DD-RSH-CAM run on cubic ceria, Mg substitutional on Ce finished: zero-phonon line energy E_ZPL for capture of an electron by the defect with charge +1 = 3.25 eV, Franck-Condon shift dFC for capture of an electron by a center of charge +1 = 1.44 eV, mean phonon energy Eph for capture of an electron by the +1 charge state = 96 meV, Huang–Rhys factor (lower bound) for electron capture in the +1 charge state = 14.9, classical barrier for nonradiative electron capture in the +1 charge state = 0.57 eV, photoluminescence peak energy for radiative recombination of a conduction-band electron with the defect in charge state +1 = 1.81 eV
DD-RSH-CAM run on B-Nb2O5 [C2/c], interstitial Ru (remark: a lower state may be missing; this method missed its lab check on levels) finished: ZPL energy for hole capture by the +3 charge state = 2.52 eV, Franck-Condon shift dFC for capture of a hole by a center of charge +3 = 1.13 eV, ⟨ħω⟩ (h⁺ capture, initial q = +3) = 66 meV, Huang–Rhys factor S (lower bound, hole capture, q = +3) = 17.0, classical hole capture barrier (q = +3) = 0.43 eV, peak emission energy Eem for hole capture at charge +3 (if radiative) = 1.40 eV
HSE06 run on indium phosphide, Na substitutional on In finished: zero-phonon line energy E_ZPL for capture of an electron by the defect with charge -1 = 0.88 eV, Franck-Condon shift dFC for capture of an electron by a center of charge -1 = 0.25 eV, mean phonon energy Eph for capture of an electron by the -1 charge state = 20 meV, Huang–Rhys factor (lower bound) for electron capture in the -1 charge state = 12.7, classical barrier for nonradiative electron capture in the -1 charge state = 0.39 eV, photoluminescence peak energy for radiative recombination of a conduction-band electron with the defect in charge state -1 = 0.63 eV
HSE06 run on alpha-Al2O3 [R-3c], K on Al's site finished: zero-phonon line energy E_ZPL for capture of an electron by the defect with charge -1 = 5.96 eV, Franck-Condon shift dFC for capture of an electron by a center of charge -1 = 1.55 eV, mean phonon energy Eph for capture of an electron by the -1 charge state = 89 meV, Huang–Rhys factor (lower bound) for electron capture in the -1 charge state = 17.4, classical barrier for nonradiative electron capture in the -1 charge state = 3.15 eV, photoluminescence peak energy for radiative recombination of a conduction-band electron with the defect in charge state -1 = 4.41 eV
HSE06 run on ScAl₇N₈ [Cm], Fe at an interstitial site, ordered alloy (remark: a lower state may be missing; this method missed its lab check on levels) finished: ZPL energy for hole capture by the 0 charge state = 4.20 eV, Franck-Condon shift dFC for capture of a hole by a center of charge 0 = 1.05 eV, peak emission energy Eem for hole capture at charge 0 (if radiative) = 3.15 eV, PL FWHM (300 K, hole capture, initial charge 0) = 0.64 eV
r²SCAN with HSE06 band edges run on InAl₇N₈ [Cm], Fe substitutional on Al, ordered alloy, Wyckoff position 2a, coordinated by 4 N at an average distance of 1.91 Å (remark: this method missed its lab check on levels) finished: ZPL energy for hole capture by the -1 charge state = 3.34 eV, Franck-Condon shift dFC for capture of a hole by a center of charge -1 = 0.59 eV, ⟨ħω⟩ (h⁺ capture, initial q = -1) = 79 meV, Huang–Rhys factor S (lower bound, hole capture, q = -1) = 7.5, classical hole capture barrier (q = -1) = 3.17 eV, PL FWHM (300 K, hole capture, initial charge -1) = 0.54 eV
HSE06 run on polar orthorhombic zirconia, Ar at an interstitial site (remark: the carriers may be the host's own; a lower state may be missing; a charge may not be stable; this method missed its lab check on levels) finished: ZPL energy for hole capture by the -1 charge state = 4.70 eV, Franck-Condon shift dFC for capture of a hole by a center of charge -1 = 1.06 eV, ⟨ħω⟩ (h⁺ capture, initial q = -1) = 62 meV, Huang–Rhys factor S (lower bound, hole capture, q = -1) = 17.1, classical hole capture barrier (q = -1) = 3.12 eV, peak emission energy Eem for hole capture at charge -1 (if radiative) = 3.64 eV
DD-RSH-CAM run on cubic yttrium oxide [Ia3̄], Nb substitutional on Y, Wyckoff 8a site, 6-fold coordinated by O, mean neighbour distance 2.28 Å finished: ZPL energy for hole capture by the +1 charge state = 4.46 eV, Franck-Condon shift dFC for capture of a hole by a center of charge +1 = 1.20 eV, ⟨ħω⟩ (h⁺ capture, initial q = +1) = 72 meV, Huang–Rhys factor S (lower bound, hole capture, q = +1) = 16.7, classical hole capture barrier (q = +1) = 2.20 eV, peak emission energy Eem for hole capture at charge +1 (if radiative) = 3.26 eV
DD-RSH-CAM run on indium gallium zinc oxide [R3m], Nb substitutional on Zn finished: ZPL energy for hole capture by the +2 charge state = 4.01 eV, Franck-Condon shift dFC for capture of a hole by a center of charge +2 = 1.32 eV, ⟨ħω⟩ (h⁺ capture, initial q = +2) = 77 meV, Huang–Rhys factor S (lower bound, hole capture, q = +2) = 17.2, classical hole capture barrier (q = +2) = 1.38 eV, peak emission energy Eem for hole capture at charge +2 (if radiative) = 2.69 eV
DD-RSH-CAM run on calcium fluoride [Fm3̄m], S substitutional on F (remark: this method missed its lab check on levels) finished: ZPL energy for hole capture by the -1 charge state = 7.58 eV, Franck-Condon shift dFC for capture of a hole by a center of charge -1 = 1.48 eV, ⟨ħω⟩ (h⁺ capture, initial q = -1) = 49 meV, Huang–Rhys factor S (lower bound, hole capture, q = -1) = 30.5, classical hole capture barrier (q = -1) = 6.26 eV, peak emission energy Eem for hole capture at charge -1 (if radiative) = 6.10 eV
DD-RSH-CAM run on α-AlF3 [R-3c], W on Al's site finished: ZPL energy for hole capture by the 0 charge state = 8.39 eV, Franck-Condon shift dFC for capture of a hole by a center of charge 0 = 1.51 eV, ⟨ħω⟩ (h⁺ capture, initial q = 0) = 91 meV, Huang–Rhys factor S (lower bound, hole capture, q = 0) = 16.7, classical hole capture barrier (q = 0) = 7.83 eV, peak emission energy Eem for hole capture at charge 0 (if radiative) = 6.88 eV
HSE06 run on carbon [Fd3̄m], Se at a substitutional site finished: ZPL energy for hole capture by the +1 charge state = 2.88 eV, Franck-Condon shift dFC for capture of a hole by a center of charge +1 = 0.68 eV, ⟨ħω⟩ (h⁺ capture, initial q = +1) = 92 meV, Huang–Rhys factor S (lower bound, hole capture, q = +1) = 7.4, classical hole capture barrier (q = +1) = 1.79 eV, peak emission energy Eem for hole capture at charge +1 (if radiative) = 2.20 eV
DD-RSH-CAM run on 2H-tungsten disulfide [P6₃/mmc], Si substitutional on S (remark: may be too deep) finished: ZPL energy for hole capture by the -2 charge state = 1.22 eV, Franck-Condon shift dFC for capture of a hole by a center of charge -2 = 0.13 eV, ⟨ħω⟩ (h⁺ capture, initial q = -2) = 39 meV, Huang–Rhys factor S (lower bound, hole capture, q = -2) = 3.4, classical hole capture barrier (q = -2) = 2.25 eV, peak emission energy Eem for hole capture at charge -2 (if radiative) = 1.09 eV
HSE06 run on cubic aluminum phosphide, Zr substitutional on Al (remark: this method missed its lab check on levels) finished: ZPL energy for hole capture by the 0 charge state = 1.83 eV, Franck-Condon shift dFC for capture of a hole by a center of charge 0 = 0.14 eV, ⟨ħω⟩ (h⁺ capture, initial q = 0) = 49 meV, Huang–Rhys factor S (lower bound, hole capture, q = 0) = 2.9, classical hole capture barrier (q = 0) = 4.92 eV, peak emission energy Eem for hole capture at charge 0 (if radiative) = 1.69 eV
DD-RSH-CAM run on wurtzite CdSe [P63mc], Ta on Cd's site finished: ZPL energy for hole capture by the +1 charge state = 1.21 eV, Franck-Condon shift dFC for capture of a hole by a center of charge +1 = 0.37 eV, ⟨ħω⟩ (h⁺ capture, initial q = +1) = 24 meV, Huang–Rhys factor S (lower bound, hole capture, q = +1) = 15.0, classical hole capture barrier (q = +1) = 0.49 eV, peak emission energy Eem for hole capture at charge +1 (if radiative) = 0.84 eV
r²SCAN with HSE06 band edges run on alpha-silicon nitride [P31c], P substitutional on N, Wyckoff 6c, CN = 3 (Si), d_avg = 1.73 Å finished: ZPL energy for hole capture by the -2 charge state = 4.82 eV, Franck-Condon shift dFC for capture of a hole by a center of charge -2 = 1.60 eV, ⟨ħω⟩ (h⁺ capture, initial q = -2) = 79 meV, Huang–Rhys factor S (lower bound, hole capture, q = -2) = 20.3, classical hole capture barrier (q = -2) = 1.63 eV, PL FWHM (300 K, hole capture, initial charge -2) = 0.88 eV
HSE06 run on aluminum nitride, Gd substitutional on Al finished: zero-phonon line energy E_ZPL for capture of an electron by the defect with charge +1 = 5.36 eV, Franck-Condon shift dFC for capture of an electron by a center of charge +1 = 0.77 eV, mean phonon energy Eph for capture of an electron by the +1 charge state = 71 meV, Huang–Rhys factor (lower bound) for electron capture in the +1 charge state = 10.9, classical barrier for nonradiative electron capture in the +1 charge state = 6.82 eV, photoluminescence peak energy for radiative recombination of a conduction-band electron with the defect in charge state +1 = 4.59 eV
HSE06 run on rutile tin dioxide, Cd substitutional on Sn finished: zero-phonon line energy E_ZPL for capture of an electron by the defect with charge -1 = 1.57 eV, Franck-Condon shift dFC for capture of an electron by a center of charge -1 = 0.64 eV, mean phonon energy Eph for capture of an electron by the -1 charge state = 70 meV, Huang–Rhys factor (lower bound) for electron capture in the -1 charge state = 9.2, classical barrier for nonradiative electron capture in the -1 charge state = 0.34 eV, photoluminescence peak energy for radiative recombination of a conduction-band electron with the defect in charge state -1 = 0.93 eV
HSE06 run on 4H-silicon carbide [P6₃mc], Sc substitutional on C, Wyckoff 2b site, 4-fold coordinated by Si, mean neighbour distance 1.88 Å (remark: a lower state may be missing; a charge may not be stable; not checked against measurements) finished: ZPL energy for hole capture by the -1 charge state = 2.94 eV, Franck-Condon shift dFC for capture of a hole by a center of charge -1 = 0.50 eV, ⟨ħω⟩ (h⁺ capture, initial q = -1) = 46 meV, Huang–Rhys factor S (lower bound, hole capture, q = -1) = 10.9, classical hole capture barrier (q = -1) = 2.98 eV, peak emission energy Eem for hole capture at charge -1 (if radiative) = 2.44 eV
HSE06 run on B20 ruthenium monosilicide, Zn at an interstitial site (remark: an unsure finite-size correction; a lower state may be missing; a less sure level; a charge may not be stable; this method missed its lab check on levels) finished: zero-phonon line energy E_ZPL for capture of an electron by the defect with charge +2 = 0.38 eV, Franck-Condon shift dFC for capture of an electron by a center of charge +2 = 0.08 eV, mean phonon energy Eph for capture of an electron by the +2 charge state = 33 meV, Huang–Rhys factor (lower bound) for electron capture in the +2 charge state = 2.6, classical barrier for nonradiative electron capture in the +2 charge state = 0.26 eV, photoluminescence peak energy for radiative recombination of a conduction-band electron with the defect in charge state +2 = 0.29 eV
r²SCAN+rVV10 with HSE06 band edges run on h-boron nitride [P6₃/mmc], Ga substitutional on B (remark: may be too deep) finished: ZPL energy for hole capture by the -2 charge state = 4.54 eV, Franck-Condon shift dFC for capture of a hole by a center of charge -2 = 1.02 eV, ⟨ħω⟩ (h⁺ capture, initial q = -2) = 93 meV, Huang–Rhys factor S (lower bound, hole capture, q = -2) = 11.0, classical hole capture barrier (q = -2) = 3.05 eV, PL FWHM (300 K, hole capture, initial charge -2) = 0.74 eV
HSE06 run on trigonal tellurium, Mo at an interstitial site (remark: an unsure finite-size correction; a lower state may be missing; a charge may not be stable; this method missed its lab check on levels) finished: zero-phonon line energy E_ZPL for capture of an electron by the defect with charge +1 = 0.36 eV, Franck-Condon shift dFC for capture of an electron by a center of charge +1 = 0.26 eV, mean phonon energy Eph for capture of an electron by the +1 charge state = 10 meV, Huang–Rhys factor (lower bound) for electron capture in the +1 charge state = 26.3, classical barrier for nonradiative electron capture in the +1 charge state = 0.01 eV
DD-RSH-CAM run on cubic strontium titanate, Ru substitutional on Ti finished: ZPL energy for hole capture by the 0 charge state = 2.35 eV, Franck-Condon shift dFC for capture of a hole by a center of charge 0 = 0.94 eV, ⟨ħω⟩ (h⁺ capture, initial q = 0) = 87 meV, Huang–Rhys factor S (lower bound, hole capture, q = 0) = 10.9, classical hole capture barrier (q = 0) = 0.52 eV, peak emission energy Eem for hole capture at charge 0 (if radiative) = 1.40 eV
DD-RSH-CAM run on ferroelectric orthorhombic hafnium oxide, Ba substitutional on Hf finished: zero-phonon line energy E_ZPL for capture of an electron by the defect with charge -1 = 4.88 eV, Franck-Condon shift dFC for capture of an electron by a center of charge -1 = 1.50 eV, mean phonon energy Eph for capture of an electron by the -1 charge state = 71 meV, Huang–Rhys factor (lower bound) for electron capture in the -1 charge state = 21.2, classical barrier for nonradiative electron capture in the -1 charge state = 1.90 eV, photoluminescence peak energy for radiative recombination of a conduction-band electron with the defect in charge state -1 = 3.38 eV
r²SCAN with HSE06 band edges run on zinc selenide, B at an interstitial site (remark: a lower state may be missing) finished: ZPL energy for hole capture by the 0 charge state = 1.68 eV, Franck-Condon shift dFC for capture of a hole by a center of charge 0 = 0.81 eV, PL FWHM (300 K, hole capture, initial charge 0) = 0.51 eV
DD-RSH-CAM run on YAG garnet, Mo substitutional on Y finished: ZPL energy for hole capture by the 0 charge state = 4.61 eV, Franck-Condon shift dFC for capture of a hole by a center of charge 0 = 1.42 eV, ⟨ħω⟩ (h⁺ capture, initial q = 0) = 61 meV, Huang–Rhys factor S (lower bound, hole capture, q = 0) = 23.2, classical hole capture barrier (q = 0) = 1.78 eV, peak emission energy Eem for hole capture at charge 0 (if radiative) = 3.19 eV
HSE06 run on rhombohedral barium titanate, F substitutional on O (remark: this method missed its lab check on levels) finished: ZPL energy for hole capture by the 0 charge state = 3.57 eV, Franck-Condon shift dFC for capture of a hole by a center of charge 0 = 1.18 eV, ⟨ħω⟩ (h⁺ capture, initial q = 0) = 75 meV, Huang–Rhys factor S (lower bound, hole capture, q = 0) = 15.7, classical hole capture barrier (q = 0) = 1.21 eV, peak emission energy Eem for hole capture at charge 0 (if radiative) = 2.39 eV
HSE06 run on zinc-blende cadmium sulfide [F4̄3m], Cu substitutional on Cd (remark: this method missed its lab check on levels) finished: zero-phonon line energy E_ZPL for capture of an electron by the defect with charge 0 = 1.10 eV, Franck-Condon shift dFC for capture of an electron by a center of charge 0 = 0.28 eV, mean phonon energy Eph for capture of an electron by the 0 charge state = 27 meV, Huang–Rhys factor (lower bound) for electron capture in the 0 charge state = 10.2, classical barrier for nonradiative electron capture in the 0 charge state = 0.61 eV, photoluminescence peak energy for radiative recombination of a conduction-band electron with the defect in charge state 0 = 0.82 eV
DD-RSH-CAM run on tetragonal PbTiO3 [P4mm], F on O's site, on the 1b site with 1 Ti neighbours at a mean 1.76 Å (remark: this method missed its lab check on levels) finished: ZPL energy for hole capture by the 0 charge state = 2.33 eV, Franck-Condon shift dFC for capture of a hole by a center of charge 0 = 1.19 eV, ⟨ħω⟩ (h⁺ capture, initial q = 0) = 81 meV, Huang–Rhys factor S (lower bound, hole capture, q = 0) = 14.7, classical hole capture barrier (q = 0) = 0.28 eV, peak emission energy Eem for hole capture at charge 0 (if radiative) = 1.14 eV
HSE06 run on GaAl₇N₈ [Cm], P substitutional on N, ordered alloy, 2a site coordinated by 3 Al and 1 Ga at an average distance of 1.91 Å finished: zero-phonon line energy E_ZPL for capture of an electron by the defect with charge +1 = 4.36 eV, Franck-Condon shift dFC for capture of an electron by a center of charge +1 = 0.63 eV, mean phonon energy Eph for capture of an electron by the +1 charge state = 70 meV, Huang–Rhys factor (lower bound) for electron capture in the +1 charge state = 9.0, classical barrier for nonradiative electron capture in the +1 charge state = 5.51 eV, photoluminescence peak energy for radiative recombination of a conduction-band electron with the defect in charge state +1 = 3.73 eV
DD-RSH-CAM run on α-germanium selenide, Ru at an interstitial site (remark: a lower state may be missing; a charge may not be stable; this method missed its lab check on levels) finished: zero-phonon line energy E_ZPL for capture of an electron by the defect with charge +1 = 0.68 eV, Franck-Condon shift dFC for capture of an electron by a center of charge +1 = 0.24 eV, mean phonon energy Eph for capture of an electron by the +1 charge state = 19 meV, Huang–Rhys factor (lower bound) for electron capture in the +1 charge state = 12.2, classical barrier for nonradiative electron capture in the +1 charge state = 0.21 eV, photoluminescence peak energy for radiative recombination of a conduction-band electron with the defect in charge state +1 = 0.44 eV
DD-RSH-CAM run on zinc telluride, Si substitutional on Zn (remark: a charge may not be stable) finished: zero-phonon line energy E_ZPL for capture of an electron by the defect with charge +1 = 1.61 eV, Franck-Condon shift dFC for capture of an electron by a center of charge +1 = 0.54 eV, photoluminescence peak energy for radiative recombination of a conduction-band electron with the defect in charge state +1 = 1.07 eV, emission FWHM at room temperature for electron capture in charge state +1 = 0.40 eV